Relaxed structures from a DFT study of atomic N adsorbed on Mo(110) precovered with 2.3 (EtCp) per nm²

They can include metastable forms and reference structures, such as a clean host or a free molecule. Learned potentials proposed many of the starting structures, and made any amorphous part.

A slab (C28H36Mo100N), relaxed in rev-vdW-DF2 with the first 50 atoms held:
165
Lattice="13.6343 0 0 -4.5448 12.8545 0 0 0 25" pbc="T T F"
Mo 0 0 6
Mo 2.727 0 6
Mo 5.454 0 6
Mo 8.181 0 6
Mo 10.907 0 6
Mo -0.909 2.571 6
Mo 1.818 2.571 6
Mo 4.545 2.571 6
Mo 7.272 2.571 6
Mo 9.998 2.571 6
Mo -1.818 5.142 6
Mo 0.909 5.142 6
Mo 3.636 5.142 6
Mo 6.363 5.142 6
Mo 9.089 5.142 6
Mo -2.727 7.713 6
Mo 0 7.713 6
Mo 2.727 7.713 6
Mo 5.454 7.713 6
Mo 8.181 7.713 6
Mo -3.636 10.284 6
Mo -0.909 10.284 6
Mo 1.818 10.284 6
Mo 4.545 10.284 6
Mo 7.272 10.284 6
Mo 0.909 1.286 8.226
Mo 3.636 1.286 8.226
Mo 6.363 1.286 8.226
Mo 9.089 1.286 8.226
Mo 11.816 1.286 8.226
Mo 0 3.856 8.226
Mo 2.727 3.856 8.226
Mo 5.454 3.856 8.226
Mo 8.181 3.856 8.226
Mo 10.907 3.856 8.226
Mo -0.909 6.427 8.226
Mo 1.818 6.427 8.226
Mo 4.545 6.427 8.226
Mo 7.272 6.427 8.226
Mo 9.999 6.427 8.226
Mo -1.818 8.998 8.226
Mo 0.909 8.998 8.226
Mo 3.636 8.998 8.226
Mo 6.363 8.998 8.226
Mo 9.089 8.998 8.226
Mo -2.727 11.569 8.226
Mo 0 11.569 8.226
Mo 2.727 11.569 8.226
Mo 5.454 11.569 8.226
Mo 8.181 11.569 8.226
Mo 8.194 0.03 10.447
Mo 1.83 2.554 10.407
Mo 10.024 2.585 10.425
Mo 3.631 5.116 10.439
Mo 11.813 5.138 10.448
Mo 0.016 7.718 10.445
Mo 1.81 10.283 10.435
Mo 9.986 10.274 10.427
Mo 9.1 12.817 10.445
Mo 2.726 0.011 10.473
Mo 10.918 0.011 10.452
Mo 4.563 2.539 10.47
Mo -0.889 2.55 10.472
Mo 7.265 2.591 10.471
Mo 0.891 5.136 10.46
Mo 6.34 5.143 10.453
Mo 9.077 5.131 10.46
Mo -2.707 7.723 10.459
Mo 2.747 7.699 10.463
Mo 5.467 7.708 10.451
Mo 8.198 7.701 10.479
Mo -0.928 10.304 10.46
Mo 4.514 10.301 10.46
Mo 7.253 10.283 10.469
Mo 0.932 12.836 10.479
Mo 0.941 8.977 12.526
Mo 3.611 9.009 12.549
Mo 3.655 1.209 12.596
Mo 9.113 1.292 12.595
Mo 11.839 1.268 12.596
Mo 0.025 3.847 12.564
Mo 10.976 3.837 12.588
Mo 2.764 3.862 12.582
Mo 8.169 3.889 12.563
Mo 7.316 6.481 12.641
Mo 6.281 9.091 12.605
Mo 0.001 11.501 12.57
Mo 8.228 11.628 12.628
Mo 0.94 1.323 12.671
Mo 6.409 1.299 12.722
Mo 5.427 3.861 12.708
Mo 10.054 6.322 12.665
Mo 1.857 6.367 12.704
Mo 4.564 6.459 12.693
Mo -1.854 8.917 12.662
Mo 9.1 8.946 12.663
Mo 2.705 11.558 12.742
Mo 5.42 11.625 12.702
Mo -0.816 6.435 12.768
Mo -2.726 11.459 12.753
N 7.611 8.129 13.718
C 13.328 0.239 14.525
C 9.262 0.169 14.641
C 2.054 0.373 14.572
C 8.056 1.072 14.636
C 3.851 4.146 14.63
C 2.598 4.986 14.619
C 11.274 5.624 14.6
C 10.627 7.888 14.599
C 9.36 11.683 14.639
C 6.874 0.179 14.739
C 4.985 5.101 14.731
C 3.047 6.395 14.708
C -1.497 7.812 14.666
C 4.191 11.634 14.737
C 0.825 1.19 14.783
C 10.101 6.507 14.8
C -2.814 11.802 14.849
H 11.212 4.577 14.947
C -1.111 6.391 14.866
C 4.49 6.459 14.918
H 3.013 0.773 14.959
H 0.077 10.718 15.042
C 2.747 11.654 14.96
H 12.398 0.468 15.07
H -0.324 3.759 15.103
H 8.098 4.511 15.055
H 5.924 0.531 15.159
H 8.093 1.984 15.239
H 1.748 4.66 15.222
H 5.939 4.812 15.182
H 2.416 7.176 15.153
H -0.921 8.572 15.204
H 10.109 8.68 15.158
H 4.783 10.83 15.19
H 8.824 10.902 15.191
H 10.111 0.459 15.268
H 3.862 3.246 15.255
H -0.392 6.086 15.63
H 6.188 7.594 15.595
H 4.657 8.46 15.64
H 2.314 9.67 15.647
H -2.277 11.218 15.6
H 8.262 6.931 15.793
C 5.12 7.474 15.835
C 9.11 6.238 15.91
C 2.07 10.71 15.928
C 0.801 2.12 15.972
H 12.303 2.602 15.993
H 1.76 2.665 16.004
C -0.353 3.109 16
C 8.607 4.801 16
C 0.559 10.877 16.032
H 9.424 4.081 16.167
H 0.28 11.881 16.387
H 0.127 10.144 16.73
H 7.882 4.685 16.821
H 0.774 1.502 16.894
H -0.31 3.757 16.889
H 9.599 6.497 16.873
H 2.513 10.874 16.931
C 4.941 7.099 17.314
H 5.423 6.135 17.535
H 3.875 7.008 17.575
H 5.39 7.861 17.97

A slab (C28H36Mo100N), relaxed in rev-vdW-DF2 with the first 50 atoms held:
165
Lattice="13.6343 0 0 -4.5448 12.8545 0 0 0 25" pbc="T T F"
Mo 0 0 6
Mo 2.727 0 6
Mo 5.454 0 6
Mo 8.181 0 6
Mo 10.907 0 6
Mo -0.909 2.571 6
Mo 1.818 2.571 6
Mo 4.545 2.571 6
Mo 7.272 2.571 6
Mo 9.998 2.571 6
Mo -1.818 5.142 6
Mo 0.909 5.142 6
Mo 3.636 5.142 6
Mo 6.363 5.142 6
Mo 9.089 5.142 6
Mo -2.727 7.713 6
Mo 0 7.713 6
Mo 2.727 7.713 6
Mo 5.454 7.713 6
Mo 8.181 7.713 6
Mo -3.636 10.284 6
Mo -0.909 10.284 6
Mo 1.818 10.284 6
Mo 4.545 10.284 6
Mo 7.272 10.284 6
Mo 0.909 1.286 8.226
Mo 3.636 1.286 8.226
Mo 6.363 1.286 8.226
Mo 9.089 1.286 8.226
Mo 11.816 1.286 8.226
Mo 0 3.856 8.226
Mo 2.727 3.856 8.226
Mo 5.454 3.856 8.226
Mo 8.181 3.856 8.226
Mo 10.907 3.856 8.226
Mo -0.909 6.427 8.226
Mo 1.818 6.427 8.226
Mo 4.545 6.427 8.226
Mo 7.272 6.427 8.226
Mo 9.999 6.427 8.226
Mo -1.818 8.998 8.226
Mo 0.909 8.998 8.226
Mo 3.636 8.998 8.226
Mo 6.363 8.998 8.226
Mo 9.089 8.998 8.226
Mo -2.727 11.569 8.226
Mo 0 11.569 8.226
Mo 2.727 11.569 8.226
Mo 5.454 11.569 8.226
Mo 8.181 11.569 8.226
Mo 10.933 0.01 10.413
Mo 1.821 2.559 10.43
Mo 3.659 5.145 10.436
Mo -1.811 5.155 10.428
Mo 2.708 7.697 10.4
Mo 5.45 7.739 10.434
Mo 4.53 10.295 10.437
Mo -1.781 12.845 10.447
Mo 0.927 12.838 10.441
Mo 3.625 12.849 10.449
Mo 0.001 0.024 10.453
Mo 4.554 2.569 10.489
Mo 7.264 2.576 10.472
Mo 9.987 2.556 10.451
Mo 12.714 2.592 10.466
Mo 0.925 5.122 10.476
Mo 6.391 5.135 10.46
Mo 9.11 5.129 10.47
Mo -0.013 7.712 10.484
Mo 8.157 7.715 10.45
Mo 10.879 7.724 10.475
Mo -3.624 10.309 10.455
Mo -0.905 10.272 10.458
Mo 1.797 10.272 10.465
Mo 7.277 10.285 10.476
Mo 0.91 1.295 12.54
Mo 0.014 3.857 12.543
Mo 7.288 6.404 12.537
Mo 3.59 1.269 12.557
Mo 9.136 1.338 12.594
Mo -0.924 6.43 12.551
Mo 4.537 6.396 12.559
Mo 9.993 6.422 12.551
Mo 0.912 8.974 12.597
Mo 3.595 8.978 12.586
Mo 6.289 8.993 12.61
Mo -2.743 11.521 12.616
Mo 5.49 11.591 12.585
Mo 6.356 1.228 12.682
Mo 11.786 1.273 12.7
Mo 2.709 3.824 12.722
Mo 8.195 3.828 12.72
Mo 5.455 3.9 12.72
Mo 10.959 3.907 12.698
Mo 1.867 6.432 12.68
Mo -1.887 9.02 12.72
Mo 8.999 8.962 12.703
Mo 2.763 11.54 12.735
Mo 0.048 11.553 12.709
Mo 8.215 11.599 12.686
N 4.621 10.239 13.707
C 4.749 0.513 14.544
C 10.263 1.594 14.626
C 9.049 2.494 14.637
C 4.684 5.329 14.624
C 3.49 6.244 14.627
C -2.705 10.299 14.627
C -3.878 11.252 14.619
C 11.438 2.5 14.711
C 4.146 3.944 14.736
C 9.561 3.879 14.737
C 2.299 5.371 14.725
C 10.358 8.931 14.705
C 8.545 10.397 14.708
H 3.841 1.093 14.816
C 6.089 1.078 14.806
C 2.426 12.761 14.821
C 11.002 3.875 14.92
C 2.699 3.983 14.934
H 1.349 8.615 14.85
C 8.914 9.002 14.919
C 1.623 11.544 14.934
C 0.216 11.924 14.851
H 6.214 8.033 14.964
H 12.394 2.17 15.135
H 7.597 10.774 15.11
H 4.724 3.154 15.222
H 8.962 4.69 15.166
H 5.551 5.617 15.227
H 1.355 5.724 15.162
H 3.542 7.17 15.208
H -2.715 8.109 15.164
H -3.812 12.148 15.248
H 3.43 12.798 15.249
H 10.238 0.694 15.251
H 8.217 2.201 15.28
H -1.88 10.538 15.299
H 6.265 1.947 15.445
H -0.827 4.88 15.499
H -0.518 11.491 15.533
H 0.857 3.166 15.645
H 11.361 5.881 15.578
H 8.444 7.024 15.587
H 3.133 10.181 15.643
H 2.192 2.024 15.683
C 11.74 4.864 15.786
C 1.23 9.163 15.818
C 2.078 10.426 15.847
C 1.935 3.08 15.873
C 8.202 8.066 15.867
C 6.691 8.242 15.946
H 0.158 9.364 15.96
H 6.403 9.261 16.243
H 1.551 8.45 16.595
H 6.25 7.541 16.672
H 8.63 8.223 16.879
H 2.046 10.841 16.876
C 2.185 3.428 17.347
C 11.605 4.546 17.282
H 12.014 3.55 17.511
H 3.251 3.317 17.601
H 1.895 4.468 17.56
H 10.549 4.556 17.593
H -1.486 5.285 17.892
H 1.606 2.77 18.013

A slab (C28H36Mo100N), relaxed in rev-vdW-DF2 with the first 50 atoms held:
165
Lattice="13.6343 0 0 -4.5448 12.8545 0 0 0 25" pbc="T T F"
Mo 0 0 6
Mo 2.727 0 6
Mo 5.454 0 6
Mo 8.181 0 6
Mo 10.907 0 6
Mo -0.909 2.571 6
Mo 1.818 2.571 6
Mo 4.545 2.571 6
Mo 7.272 2.571 6
Mo 9.998 2.571 6
Mo -1.818 5.142 6
Mo 0.909 5.142 6
Mo 3.636 5.142 6
Mo 6.363 5.142 6
Mo 9.089 5.142 6
Mo -2.727 7.713 6
Mo 0 7.713 6
Mo 2.727 7.713 6
Mo 5.454 7.713 6
Mo 8.181 7.713 6
Mo -3.636 10.284 6
Mo -0.909 10.284 6
Mo 1.818 10.284 6
Mo 4.545 10.284 6
Mo 7.272 10.284 6
Mo 0.909 1.286 8.226
Mo 3.636 1.286 8.226
Mo 6.363 1.286 8.226
Mo 9.089 1.286 8.226
Mo 11.816 1.286 8.226
Mo 0 3.856 8.226
Mo 2.727 3.856 8.226
Mo 5.454 3.856 8.226
Mo 8.181 3.856 8.226
Mo 10.907 3.856 8.226
Mo -0.909 6.427 8.226
Mo 1.818 6.427 8.226
Mo 4.545 6.427 8.226
Mo 7.272 6.427 8.226
Mo 9.999 6.427 8.226
Mo -1.818 8.998 8.226
Mo 0.909 8.998 8.226
Mo 3.636 8.998 8.226
Mo 6.363 8.998 8.226
Mo 9.089 8.998 8.226
Mo -2.727 11.569 8.226
Mo 0 11.569 8.226
Mo 2.727 11.569 8.226
Mo 5.454 11.569 8.226
Mo 8.181 11.569 8.226
Mo 1.841 2.582 10.447
Mo 10.005 2.582 10.429
Mo 0.91 5.132 10.412
Mo 6.341 5.131 10.431
Mo 3.631 5.162 10.429
Mo -0.903 10.278 10.429
Mo 1.811 10.274 10.435
Mo 4.565 10.278 10.421
Mo 7.277 10.308 10.436
Mo -4.54 12.847 10.431
Mo 3.618 12.84 10.447
Mo 2.724 0.001 10.491
Mo 5.437 0.007 10.466
Mo 10.893 0.023 10.463
Mo -0.887 2.553 10.48
Mo 4.568 2.56 10.464
Mo 7.295 2.56 10.462
Mo -1.804 5.13 10.475
Mo 9.079 5.159 10.472
Mo -0.026 7.706 10.467
Mo 2.717 7.721 10.461
Mo 5.46 7.707 10.48
Mo 8.177 7.745 10.465
Mo 10.901 7.702 10.465
Mo -3.606 10.264 10.465
Mo 5.495 3.834 12.548
Mo 8.175 11.592 12.52
Mo 11.829 1.297 12.551
Mo 2.737 3.848 12.582
Mo 8.193 3.862 12.573
Mo 10.902 3.867 12.56
Mo -0.884 6.391 12.571
Mo 1.824 6.441 12.635
Mo 4.605 6.406 12.601
Mo 10.001 6.423 12.614
Mo 9.028 8.928 12.645
Mo 3.612 8.983 12.624
Mo -2.793 11.517 12.573
Mo 2.746 11.605 12.57
Mo 0.889 1.261 12.729
Mo 3.628 1.32 12.718
Mo 6.396 1.264 12.715
Mo 9.146 1.323 12.7
Mo 0.06 3.885 12.703
Mo 7.249 6.348 12.688
Mo 0.853 9.015 12.693
Mo 6.351 9.096 12.726
Mo -0.021 11.551 12.675
Mo 5.399 11.561 12.685
Mo -1.842 8.989 12.789
N 2.398 7.955 13.758
C 8.409 7.376 14.529
C 2.851 2.776 14.637
C 1.646 3.678 14.636
C 7.806 8.782 14.615
C -1.775 10.688 14.59
C 3.85 11.82 14.616
C 2.663 12.752 14.624
C 7.759 1.27 14.736
C 2.325 1.385 14.735
C 0.465 2.791 14.736
C 6.078 7.162 14.65
C -0.267 8.934 14.748
C 5.047 12.686 14.715
C 7.322 6.406 14.828
C 6.341 8.612 14.816
C 0.5 10.192 14.754
C -0.437 11.311 14.8
C 9.202 1.22 14.923
C 0.88 1.409 14.942
C -1.707 9.232 14.919
H -2.678 11.23 14.931
H 5.123 6.747 15.02
H 9.37 7.167 15.019
H 5.964 3.947 15.145
H 5.994 12.326 15.14
H 2.913 0.592 15.2
H 7.183 2.086 15.181
H -0.482 3.137 15.171
H 1.682 4.6 15.224
H 0.161 8.028 15.181
H 8.294 9.571 15.202
H 1.492 10.241 15.205
H 3.795 10.904 15.215
H 1.809 12.477 15.249
H 3.705 3.069 15.255
H 9.734 3.206 15.545
H -2.306 6.58 15.504
H -0.278 12.14 15.497
H 11.061 2.058 15.56
H 8.367 4.7 15.582
H 5.792 9.204 15.553
H 12.682 0.573 15.659
H -4.16 12.291 15.664
C 9.988 2.163 15.798
C 0.128 0.488 15.873
C 7.496 5.321 15.863
H 10.125 8.864 16.035
C 6.27 4.444 16.089
C -2.428 8.677 16.13
H 5.409 5.028 16.449
C -2.163 7.197 16.41
H -1.128 7.033 16.748
H 6.477 3.659 16.833
H 7.762 5.802 16.828
H -2.103 9.264 17.015
H 10.802 6.816 17.197
C 9.76 1.905 17.294
C 0.396 0.809 17.35
H 1.464 0.693 17.589
H 10.048 0.878 17.565
H 0.109 1.845 17.586
H 8.7 2.037 17.559
H 10.354 2.6 17.907
H 13.458 0.138 18.009

A slab (C28H36Mo100N), relaxed in rev-vdW-DF2 with the first 50 atoms held:
165
Lattice="13.6343 0 0 -4.5448 12.8545 0 0 0 25" pbc="T T F"
Mo 0 0 6
Mo 2.727 0 6
Mo 5.454 0 6
Mo 8.181 0 6
Mo 10.907 0 6
Mo -0.909 2.571 6
Mo 1.818 2.571 6
Mo 4.545 2.571 6
Mo 7.272 2.571 6
Mo 9.998 2.571 6
Mo -1.818 5.142 6
Mo 0.909 5.142 6
Mo 3.636 5.142 6
Mo 6.363 5.142 6
Mo 9.089 5.142 6
Mo -2.727 7.713 6
Mo 0 7.713 6
Mo 2.727 7.713 6
Mo 5.454 7.713 6
Mo 8.181 7.713 6
Mo -3.636 10.284 6
Mo -0.909 10.284 6
Mo 1.818 10.284 6
Mo 4.545 10.284 6
Mo 7.272 10.284 6
Mo 0.909 1.286 8.226
Mo 3.636 1.286 8.226
Mo 6.363 1.286 8.226
Mo 9.089 1.286 8.226
Mo 11.816 1.286 8.226
Mo 0 3.856 8.226
Mo 2.727 3.856 8.226
Mo 5.454 3.856 8.226
Mo 8.181 3.856 8.226
Mo 10.907 3.856 8.226
Mo -0.909 6.427 8.226
Mo 1.818 6.427 8.226
Mo 4.545 6.427 8.226
Mo 7.272 6.427 8.226
Mo 9.999 6.427 8.226
Mo -1.818 8.998 8.226
Mo 0.909 8.998 8.226
Mo 3.636 8.998 8.226
Mo 6.363 8.998 8.226
Mo 9.089 8.998 8.226
Mo -2.727 11.569 8.226
Mo 0 11.569 8.226
Mo 2.727 11.569 8.226
Mo 5.454 11.569 8.226
Mo 8.181 11.569 8.226
Mo 2.732 0.007 10.421
Mo 8.201 0.017 10.44
Mo 7.248 2.572 10.449
Mo 12.717 2.564 10.441
Mo 6.363 5.112 10.44
Mo 0.913 5.161 10.438
Mo 2.754 7.724 10.42
Mo 8.185 7.701 10.408
Mo 1.822 10.273 10.448
Mo 4.54 10.322 10.426
Mo 9.986 10.26 10.448
Mo 10.934 0.007 10.456
Mo 1.803 2.586 10.475
Mo 4.534 2.564 10.471
Mo 9.978 2.603 10.452
Mo -1.798 5.129 10.473
Mo 3.635 5.139 10.475
Mo 9.089 5.16 10.459
Mo -2.708 7.691 10.47
Mo -0.001 7.719 10.479
Mo 5.466 7.715 10.462
Mo -0.927 10.294 10.468
Mo 7.253 10.287 10.46
Mo -4.522 12.838 10.472
Mo 0.924 12.84 10.467
Mo 0.915 1.28 12.537
Mo 11.836 1.254 12.541
Mo 6.357 9.034 12.544
Mo 0.81 9.051 12.546
Mo -0.015 11.575 12.541
Mo 9.064 1.229 12.612
Mo 3.649 1.289 12.553
Mo 10.89 3.804 12.569
Mo 4.628 6.358 12.623
Mo 10.025 6.378 12.582
Mo 3.621 8.935 12.598
Mo 9.106 9.036 12.593
Mo 6.401 1.24 12.676
Mo -0.045 3.825 12.709
Mo 2.697 3.868 12.711
Mo 5.502 3.868 12.681
Mo 8.199 3.855 12.72
Mo -0.853 6.422 12.739
Mo 1.84 6.421 12.675
Mo 7.301 6.493 12.655
Mo -1.875 8.98 12.721
Mo 2.704 11.513 12.692
Mo 8.191 11.535 12.716
Mo -2.693 11.604 12.714
Mo 5.434 11.587 12.692
N 3.309 7.421 13.746
C 9.175 0.05 14.629
C 7.936 0.907 14.643
C 6.052 5.387 14.581
C 8.402 5.617 14.587
C 10.189 9.28 14.64
C 8.976 10.182 14.631
C 1.348 3.756 14.724
C 6.677 4.009 14.667
C 1.909 5.122 14.657
C -0.468 5.215 14.749
C 0.74 6.069 14.687
C -2.272 10.183 14.737
C 4.148 11.498 14.702
C 9.492 11.57 14.733
C 2.242 12.833 14.732
C 8.142 4.182 14.827
C 7.15 6.386 14.786
C -0.096 3.815 14.931
C 2.706 11.467 14.911
C -2.7 11.559 14.933
H 10.848 2.894 14.964
H 9.354 6.049 14.956
H 6.041 9.025 14.96
H 5.131 5.581 15.149
H 4.76 10.697 15.129
H 5.824 0.284 15.156
H 1.913 2.925 15.159
H 6.187 3.22 15.249
H 2.795 5.396 15.238
H -1.415 5.583 15.162
H -1.32 9.849 15.167
H 8.118 9.896 15.245
H 8.893 12.376 15.172
H 10.015 0.358 15.262
H 7.942 1.79 15.284
H 0.814 6.961 15.317
H 10.16 8.384 15.268
H 2.398 9.436 15.518
H 0.93 10.421 15.497
H 2.237 0.708 15.585
H -0.57 1.82 15.551
H 8.724 3.61 15.552
H -0.893 12.515 15.569
H 4.96 7.905 15.805
C 2.004 10.44 15.761
C -1.969 12.537 15.816
C -0.8 2.856 15.862
C 7.086 7.376 15.925
C 5.948 8.384 15.867
C 11.327 3.041 15.958
H 8.052 7.906 15.976
H 11.06 4.045 16.322
H 10.878 2.306 16.644
H 5.964 9.056 16.741
H -0.362 2.981 16.873
H 7.008 6.803 16.873
C 2.169 10.72 17.263
C -2.171 12.239 17.309
H 3.232 10.715 17.546
H 1.753 11.704 17.529
H -1.802 11.233 17.56
H -3.237 12.284 17.578
H 2.915 0.112 17.933
H 1.652 9.957 17.864

A slab (C28H36Mo100), relaxed in rev-vdW-DF2 with the first 50 atoms held:
164
Lattice="13.6343 0 0 -4.5448 12.8545 0 0 0 25" pbc="T T F"
Mo 0 0 6
Mo 2.727 0 6
Mo 5.454 0 6
Mo 8.181 0 6
Mo 10.907 0 6
Mo -0.909 2.571 6
Mo 1.818 2.571 6
Mo 4.545 2.571 6
Mo 7.272 2.571 6
Mo 9.998 2.571 6
Mo -1.818 5.142 6
Mo 0.909 5.142 6
Mo 3.636 5.142 6
Mo 6.363 5.142 6
Mo 9.089 5.142 6
Mo -2.727 7.713 6
Mo 0 7.713 6
Mo 2.727 7.713 6
Mo 5.454 7.713 6
Mo 8.181 7.713 6
Mo -3.636 10.284 6
Mo -0.909 10.284 6
Mo 1.818 10.284 6
Mo 4.545 10.284 6
Mo 7.272 10.284 6
Mo 0.909 1.286 8.226
Mo 3.636 1.286 8.226
Mo 6.363 1.286 8.226
Mo 9.089 1.286 8.226
Mo 11.816 1.286 8.226
Mo 0 3.856 8.226
Mo 2.727 3.856 8.226
Mo 5.454 3.856 8.226
Mo 8.181 3.856 8.226
Mo 10.907 3.856 8.226
Mo -0.909 6.427 8.226
Mo 1.818 6.427 8.226
Mo 4.545 6.427 8.226
Mo 7.272 6.427 8.226
Mo 9.999 6.427 8.226
Mo -1.818 8.998 8.226
Mo 0.909 8.998 8.226
Mo 3.636 8.998 8.226
Mo 6.363 8.998 8.226
Mo 9.089 8.998 8.226
Mo -2.727 11.569 8.226
Mo 0 11.569 8.226
Mo 2.727 11.569 8.226
Mo 5.454 11.569 8.226
Mo 8.181 11.569 8.226
Mo 1.842 2.583 10.445
Mo 10.004 2.582 10.428
Mo 6.343 5.13 10.433
Mo 0.919 5.151 10.443
Mo 3.642 5.164 10.424
Mo -0.904 10.278 10.424
Mo 1.801 10.283 10.42
Mo 7.276 10.304 10.441
Mo -4.542 12.847 10.43
Mo 3.62 12.84 10.448
Mo 2.723 -0.001 10.49
Mo 5.438 0.01 10.467
Mo 10.891 0.017 10.462
Mo -0.885 2.557 10.48
Mo 4.568 2.564 10.465
Mo 7.296 2.559 10.462
Mo -1.804 5.13 10.472
Mo 9.082 5.157 10.472
Mo -0.031 7.715 10.456
Mo 2.718 7.721 10.465
Mo 5.461 7.701 10.468
Mo 8.174 7.744 10.457
Mo 10.897 7.7 10.462
Mo -3.609 10.265 10.464
Mo 4.555 10.266 10.45
Mo 11.828 1.293 12.545
Mo 5.499 3.844 12.542
Mo 8.173 11.591 12.524
Mo 2.738 3.852 12.587
Mo 8.189 3.87 12.572
Mo 10.901 3.87 12.56
Mo -0.884 6.389 12.585
Mo 1.795 6.427 12.567
Mo 10.009 6.429 12.615
Mo 4.535 6.468 12.606
Mo 9.03 8.93 12.646
Mo 0.916 8.984 12.648
Mo 3.608 9.01 12.555
Mo -2.787 11.516 12.566
Mo 2.744 11.611 12.586
Mo 0.892 1.257 12.732
Mo 3.623 1.325 12.717
Mo 6.39 1.257 12.713
Mo 9.138 1.331 12.703
Mo 0.048 3.87 12.713
Mo 7.247 6.358 12.668
Mo -0.024 11.535 12.674
Mo 5.407 11.576 12.693
Mo -1.833 8.98 12.762
Mo 6.361 9.086 12.753
C 8.416 7.387 14.525
C 2.86 2.756 14.634
C 1.657 3.659 14.637
C 6.072 7.22 14.578
C 7.832 8.798 14.629
C -1.699 10.671 14.567
C 3.871 11.831 14.617
C 2.673 12.752 14.629
C 7.753 1.276 14.738
C 2.335 1.365 14.735
C 0.474 2.772 14.734
C -0.197 8.907 14.717
C 0.573 10.161 14.737
C 5.059 12.715 14.71
C 7.305 6.428 14.788
C 6.366 8.66 14.833
C -0.361 11.284 14.798
C 9.195 1.244 14.922
C 0.888 1.39 14.941
H 5.102 6.816 14.932
C -1.64 9.209 14.886
H -2.597 11.218 14.918
H 9.36 7.151 15.037
H 5.988 3.946 15.103
H 6.01 12.369 15.137
H 2.923 0.571 15.201
H 7.167 2.085 15.183
H 3.719 3.049 15.246
H -0.473 3.117 15.17
H 1.694 4.577 15.232
H 0.215 7.993 15.151
H 8.34 9.581 15.206
H 1.564 10.216 15.19
H 3.83 10.926 15.236
H 1.827 12.471 15.261
H 9.704 3.24 15.529
H -2.279 6.565 15.477
H -0.202 12.112 15.494
H 11.044 2.107 15.559
H 5.833 9.223 15.604
H 12.692 0.545 15.653
H 8.333 4.78 15.674
H -4.141 12.271 15.664
C 9.969 2.202 15.793
C 0.138 0.467 15.871
C 7.431 5.386 15.875
C 6.215 4.482 16.049
H 10.194 8.863 16.009
C -2.361 8.664 16.102
H 5.316 5.052 16.328
C -2.115 7.18 16.381
H -1.079 6.999 16.707
H 6.392 3.728 16.831
H 7.619 5.907 16.837
H -2.025 9.246 16.986
H 10.853 6.811 17.176
C 0.398 0.792 17.349
C 9.737 1.956 17.29
H 8.674 2.081 17.549
H 1.466 0.685 17.593
H 10.033 0.934 17.572
H 0.102 1.827 17.581
H 10.323 2.662 17.899
H 13.463 0.118 18.008
